clean Mo(110), GaCl3 adsorbed on a full inhibitor layer of aniline (bound by aniline → C6H6N* + ½ H2; 2.6 per nm²), 1.54 nm² cell; transition-state theory on rev-vdW-DF2//r2SCAN+rVV10 (remark: not checked against measurements; with estimated vibrations); Arrhenius parameter E<sub>a</sub> of molecular desorption at 250 °C 1.24 eV; log10 k<sub>des</sub> (k<sub>des</sub> in s⁻¹) for desorption of the intact molecule at 150 °C 2.5; log10 k<sub>des</sub> (k<sub>des</sub> in s⁻¹) for desorption of the intact molecule at 250 °C 5.3; log10 k<sub>des</sub> (k<sub>des</sub> in s⁻¹) for desorption of the intact molecule at 350 °C 7.2
amorphous Al<sub>2</sub>O<sub>3</sub> surface with an OH density of 7.2 nm⁻², Hf(NO3)4 adsorbed, 1.11 nm² cell; transition-state theory on HSE06-D3(BJ)//r2SCAN+rVV10 (remark: not checked against measurements; includes a surface proton's move; one patch of a glass that a learned potential made; the slab has a lower form); Arrhenius parameter E<sub>a</sub> of molecular desorption at 250 °C 2.14 eV; log10 k<sub>des</sub> (k<sub>des</sub> in s⁻¹) for desorption of the intact molecule at 150 °C -5.6; log10 k<sub>des</sub> (k<sub>des</sub> in s⁻¹) for desorption of the intact molecule at 250 °C -0.7; log10 k<sub>des</sub> (k<sub>des</sub> in s⁻¹) for desorption of the intact molecule at 350 °C 2.6; log10 k<sub>des</sub> (k<sub>des</sub> in s⁻¹) for desorption of the intact molecule at 450 °C 4.9
native copper oxide modeled as Cu<sub>2</sub>O(100) with 5.6 bridging OH nm⁻², tetrakis(dimethylamido)molybdenum adsorbed, 1.43 nm² cell; transition-state theory on HSE06-D3(BJ)//r2SCAN+rVV10 (remark: not checked against measurements); Arrhenius parameter E<sub>a</sub> of molecular desorption at 250 °C 1.17 eV; log10 k<sub>des</sub> (k<sub>des</sub> in s⁻¹) for desorption of the intact molecule at 150 °C 4.1; log10 k<sub>des</sub> (k<sub>des</sub> in s⁻¹) for desorption of the intact molecule at 250 °C 6.8; log10 k<sub>des</sub> (k<sub>des</sub> in s⁻¹) for desorption of the intact molecule at 350 °C 8.6; log10 k<sub>des</sub> (k<sub>des</sub> in s⁻¹) for desorption of the intact molecule at 450 °C 9.9
amorphous SiO<sub>2</sub> surface with an OH density of 4.1 nm⁻², bis(tert-butylimido)bis(dimethylamido)molybdenum adsorbed on a full inhibitor layer of trimethoxy(propyl)silane (bound by Si(nPr)(OMe)3 + H* → SiC5H13O2* + CH4O; 2.8 per nm²), less one molecule per cell,, 1.45 nm² cell; transition-state theory on r2SCAN+rVV10 (remark: not checked against measurements; one patch of a glass that a learned potential made; the slab has a lower form; with estimated vibrations); Arrhenius parameter E<sub>a</sub> of molecular desorption at 250 °C 0.87 eV; log10 of the attempt frequency for molecular desorption in s⁻¹ at 250 °C 19.7; log10 k<sub>des</sub> (k<sub>des</sub> in s⁻¹) for desorption of the intact molecule at 150 °C 9.4; log10 k<sub>des</sub> (k<sub>des</sub> in s⁻¹) for desorption of the intact molecule at 250 °C 11.4; log10 k<sub>des</sub> (k<sub>des</sub> in s⁻¹) for desorption of the intact molecule at 350 °C 12.7
amorphous HfO<sub>2</sub> surface with an OH density of 6.7 nm⁻², tetrakis(dimethylamido)hafnium adsorbed on a full inhibitor layer of butanethiol (bound by BuSH + OH* → C4H9S* + H2O; 3.3 per nm²), 1.19 nm² cell; transition-state theory on HSE06-D3(BJ)//r2SCAN+rVV10 (remark: not checked against measurements; one patch of a glass that a learned potential made; with estimated vibrations); Arrhenius parameter E<sub>a</sub> of molecular desorption at 250 °C 0.78 eV; log10 k<sub>des</sub> (k<sub>des</sub> in s⁻¹) for desorption of the intact molecule at 150 °C 9.8; log10 k<sub>des</sub> (k<sub>des</sub> in s⁻¹) for desorption of the intact molecule at 250 °C 11.6; log10 k<sub>des</sub> (k<sub>des</sub> in s⁻¹) for desorption of the intact molecule at 350 °C 12.8
clean W(110), MoCl5 adsorbed on a full inhibitor layer of thiophene (bound by thiophene → C4H4S*; 2.7 per nm²), 1.48 nm² cell; transition-state theory on optB88-vdW//r2SCAN+rVV10 (remark: not checked against measurements; the adsorbed precursor is ionized, so this holds only at about one per cell; with estimated vibrations); Arrhenius parameter E<sub>a</sub> of molecular desorption at 400 °C 1.58 eV; log10 k<sub>des</sub> (k<sub>des</sub> in s⁻¹) for desorption of the intact molecule at 250 °C 1.6; log10 k<sub>des</sub> (k<sub>des</sub> in s⁻¹) for desorption of the intact molecule at 400 °C 5.0; log10 k<sub>des</sub> (k<sub>des</sub> in s⁻¹) for desorption of the intact molecule at 550 °C 7.2
amorphous TiO<sub>2</sub> (4.1 OH/nm²) after the reaction Ru(dmbd)(CO)<sub>3</sub> → Ru(dmbd)(CO)<sub>2</sub>* + CO, H2 adsorbed, 1.46 nm² cell; transition-state theory on r2SCAN+rVV10 (remark: not checked against measurements; one patch of a glass that a learned potential made); Arrhenius parameter E<sub>a</sub> of molecular desorption at 250 °C 0.16 eV; log10 of the attempt frequency for molecular desorption in s⁻¹ at 250 °C 13.5; log10 k<sub>des</sub> (k<sub>des</sub> in s⁻¹) for desorption of the intact molecule at 150 °C 11.6; log10 k<sub>des</sub> (k<sub>des</sub> in s⁻¹) for desorption of the intact molecule at 250 °C 12.0; log10 k<sub>des</sub> (k<sub>des</sub> in s⁻¹) for desorption of the intact molecule at 350 °C 12.3; log10 k<sub>des</sub> (k<sub>des</sub> in s⁻¹) for desorption of the intact molecule at 450 °C 12.4
clean Ru(0001), (cyclopentadienyl)tris(dimethylamido)hafnium adsorbed on a full inhibitor layer of butylphosphonic acid (bound by BuPO3H2 → PC4H10O3* + ½ H2; 5.7 per nm²), 1.57 nm² cell; transition-state theory on r2SCAN+rVV10 (remark: not checked against measurements; the reference layer relaxed to a lower form; with estimated vibrations); Arrhenius parameter E<sub>a</sub> of molecular desorption at 250 °C 0.64 eV; log10 of the attempt frequency for molecular desorption in s⁻¹ at 250 °C 19.1; log10 k<sub>des</sub> (k<sub>des</sub> in s⁻¹) for desorption of the intact molecule at 150 °C 11.5; log10 k<sub>des</sub> (k<sub>des</sub> in s⁻¹) for desorption of the intact molecule at 250 °C 13.0
bare TiN(100), MoO2Cl2 adsorbed on a full inhibitor layer of butanal (bound by butanal → C4H7O* + ½ H2; 5.6 per nm²), 1.78 nm² cell; transition-state theory on r2SCAN+rVV10 (remark: not checked against measurements; it binds more strongly between the inhibitors; rates may be too high at low temperature; with estimated vibrations); Arrhenius parameter E<sub>a</sub> of molecular desorption at 400 °C 0.45 eV; log10 of the attempt frequency for molecular desorption in s⁻¹ at 400 °C 16.4; log10 k<sub>des</sub> (k<sub>des</sub> in s⁻¹) for desorption of the intact molecule at 250 °C 12.1; log10 k<sub>des</sub> (k<sub>des</sub> in s⁻¹) for desorption of the intact molecule at 400 °C 13.1
hydroxylated monoclinic ZrO<sub>2</sub>(-111) with 4.5 bridging OH nm⁻², trichloro(cyclopentadienyl)hafnium adsorbed, 1.33 nm² cell; transition-state theory on optB88-vdW//r2SCAN+rVV10 (remark: not checked against measurements; includes a rearrangement of the surface); Arrhenius parameter E<sub>a</sub> of molecular desorption at 250 °C 2.60 eV; log10 k<sub>des</sub> (k<sub>des</sub> in s⁻¹) for desorption of the intact molecule at 150 °C -12.0; log10 k<sub>des</sub> (k<sub>des</sub> in s⁻¹) for desorption of the intact molecule at 250 °C -6.0; log10 k<sub>des</sub> (k<sub>des</sub> in s⁻¹) for desorption of the intact molecule at 350 °C -2.0; log10 k<sub>des</sub> (k<sub>des</sub> in s⁻¹) for desorption of the intact molecule at 450 °C 0.8
clean Co(0001), tricarbonyl(trimethylenemethane)ruthenium adsorbed on a full inhibitor layer of acetylacetone (enol) (bound by Hacac → C5H7O2* + ½ H2; 2.7 per nm²), less one molecule per cell,, 1.47 nm² cell; transition-state theory on r2SCAN+rVV10 (remark: not checked against measurements; the inhibitors move aside, over an unknown barrier; with estimated vibrations); Arrhenius parameter E<sub>a</sub> of molecular desorption at 250 °C 2.16 eV; log10 of the attempt frequency for molecular desorption in s⁻¹ at 250 °C 18.2; log10 k<sub>des</sub> (k<sub>des</sub> in s⁻¹) for desorption of the intact molecule at 150 °C -7.6; log10 k<sub>des</sub> (k<sub>des</sub> in s⁻¹) for desorption of the intact molecule at 250 °C -2.7; log10 k<sub>des</sub> (k<sub>des</sub> in s⁻¹) for desorption of the intact molecule at 350 °C 0.7
a-Si<sub>3</sub>N<sub>4</sub> with 4.3 NH<sub>2</sub>/nm² and 4.3 NH/nm², WCl5 adsorbed on a full inhibitor layer of acetylacetone (enol) (bound by Hacac + NH2* → C5H7O2* + NH3; 3.4 per nm²), 1.16 nm² cell; transition-state theory on rev-vdW-DF2//r2SCAN+rVV10 (remark: not checked against measurements; one patch of a glass that a learned potential made; the slab has a lower form; with estimated vibrations); Arrhenius parameter E<sub>a</sub> of molecular desorption at 400 °C 1.55 eV; log10 k<sub>des</sub> (k<sub>des</sub> in s⁻¹) for desorption of the intact molecule at 250 °C 4.0; log10 k<sub>des</sub> (k<sub>des</sub> in s⁻¹) for desorption of the intact molecule at 400 °C 7.3; log10 k<sub>des</sub> (k<sub>des</sub> in s⁻¹) for desorption of the intact molecule at 550 °C 9.4